Simulation summary

r2SCAN+rVV10 gives monoclinic C17H11CoN3O4 (Pc) a m_e* (21° from [101]) of 14 m_e and a m_e* (9° from [10−1]) of 36 m_e.
r2SCAN+rVV10 gives monoclinic C6H14Mn2N2O10P2 (P21/c) an electron band mass of 11.00 m_e.
r2SCAN predicts that PaPS (I4/mmm) has a DOS at E_F with SOC of 1.14 per eV per atom.
r2SCAN gives monoclinic SrCu3Sn2 (C2/m) an electric field gradient (EFG) V_zz at strontium nuclei of -2.75 ×10²¹ V/m², an EFG asymmetry parameter η at the Sr site of 0.13, a magnitude of the Sr quadrupole coupling constant of 20.3 MHz and a frequency of the uppermost Sr NQR line of 3.38 MHz.
r2SCAN+U predicts that tetragonal LaAgCu2F8 (I-4) has a convex hull distance ΔE_hull of 93 meV atom⁻¹ and a ρ_calc of 5.22 g/cm3.
r2SCAN predicts that tetragonal ZrPd4Zn5 (P4/mmm) has a calculated electronic band gap of 0.00 eV.
r2SCAN predicts that orthorhombic Y6Mg5Zn (Cmmm) has a ratio of absorption cross-section to particle volume for a small sphere suspended in water at wavelengths of 400 to 700 nm of 19 μm²/μm³ and a ratio of absorption cross-section to particle volume for a small sphere suspended in water at wavelengths of 700 to 1350 nm of 6.7 μm²/μm³.
HSE06 gives LiCuRuF6 (Pc) a largest sphere-integrated Cu moment magnitude of 0.82 Bohr magnetons and a largest sphere-integrated Ru moment magnitude of 0.65 Bohr magnetons.
r2SCAN+rVV10 gives triclinic ZnInGaTeSe3 (P1) a modulus of rigidity (G) of 21.5 GPa, a Young's modulus (Y) of 54.6 GPa, a ν of 0.27, a ρ_calc of 5.37 g/cm3, a B of 39.1 GPa and a universal anisotropy index (5G_V/G_R + K_V/K_R − 6) of 1.1.
r2SCAN+rVV10 gives tetragonal CaInP (P4/nmm) a mean imaginary dielectric constant ε₂ due to interband transitions at wavelengths of 800 to 2500 nm of 10.
r2SCAN predicts that tetragonal Zr2NiPtCu2In2 (P-4m2) has a λ_dip (reflectance) of 510 nm and a dip reflectivity R_dip of 42 %.
r2SCAN predicts that orthorhombic YAuIn2 (Cmcm) has a d_NN(Au–In) of 2.82 Å and a d_NN(Y–Au) of 3.12 Å.
r2SCAN+rVV10 predicts that TaOBr2Cl (C2/m) has an electron band mass of 3.20 m_e.
r2SCAN gives orthorhombic LiTaO3 (Pnma) a magnitude of the Ta quadrupole coupling constant of 241 MHz and a frequency of the uppermost Ta NQR line of 50.0 MHz.
r2SCAN shifted to the HSE06 gap gives Ba3CaNp2O9 (C2/m) a RI at 589 nm (vibration direction 15° from a) of 2.02, an index of refraction for b-polarized light (589 nm) of 2.03 and a n (λ = 589 nm, E at 15° to c) of 2.04.
r2SCAN+rVV10 predicts that monoclinic C20H15NS (P21) has an electric field gradient (EFG) V_zz at nitrogen nuclei of -5.82 ×10²¹ V/m², an EFG asymmetry parameter η at the N site of 0.09, a magnitude of the N quadrupole coupling constant of 2.87 MHz, a frequency of the uppermost N NQR line of 2.22 MHz, an electric field gradient (EFG) V_zz at sulfur nuclei of 16.3 ×10²¹ V/m² and an EFG asymmetry parameter η at the S site of 0.54.
r2SCAN+U gives BaLaTi2O6 (P4/mmm) a width of the energy range where the principal components of Re ε differ in sign of 0.00 eV and a mean imaginary dielectric constant ε₂ due to interband transitions at wavelengths of 800 to 2500 nm of 0.42.
r2SCAN+rVV10 gives Y2NBr2Cl (C2/m) a magnitude of the Cl quadrupole coupling constant of 6.73 MHz and a frequency of the uppermost Cl NQR line of 3.37 MHz.
r2SCAN+rVV10 gives monoclinic Li2CuI3 (Cc) a number of electrons in occupied 3d states per Cu atom of 9.9, a band center ε_3d − E_VBM of occupied Cu states of -0.93 eV, a number of electrons in occupied 5p states per I atom of 5.6 and a band center ε_5p − E_VBM of occupied I states of -2.86 eV.
r2SCAN shifted to the HSE06 gap+SOC predicts that monoclinic K3Y2BiS6 (C2/m) has a n(589 nm, E ⊥ ab) of 2.36, an index of refraction for b-polarized light (589 nm) of 2.58 and a real part of the refractive index for E ∥ a at 589 nm of 2.58.
r2SCAN predicts that hexagonal TmPdSn (P-62m) has a Re(ε) at 633 nm of -2.7 and an imaginary part of the dielectric function at 633 nm of 18.
r2SCAN+rVV10 predicts that Y4Bi3Te (I4/mmm) has an occupied Te 5s band centre relative to E_F of -12.72 eV, a number of electrons in occupied 5p states per Te atom of 4.6 and an occupied Te 5p band centre relative to E_F of -4.41 eV.
r2SCAN+rVV10 predicts that trigonal SrCu2Te2 (P-3m1) has a V/N of 25.0 Å³/atom.
r2SCAN predicts that hexagonal V7Ru6B8 (P6/m) has a shortest B–B bond length of 1.78 Å, a d_NN(Ru–B) of 2.17 Å and a d_NN(V–B) of 2.22 Å.